Task: estimate the rev-vdW-DF2 result for the reaction Cu(hfac)(cod)* → Cu(cod)* + hfac* on Al-terminated θ-CuAl2(001) precovered with 3.8 C2H5 per nm² (1.83 nm² cell, cod: 1,5-cyclooctadiene, hfac: hexafluoroacetylacetonate) (remark: the layer rearranges into a higher form than its reference, and a lower one may exist).
Answer: transition-state Cu–O bond length for the bond being broken 2.96 Å, abs(ν_imag) at the TS, rigid slab 26 cm^-1, Bader charge on the adsorbate in the transition state (net) -2.68 e and zero-point energy correction to the forward activation energy -0.02 eV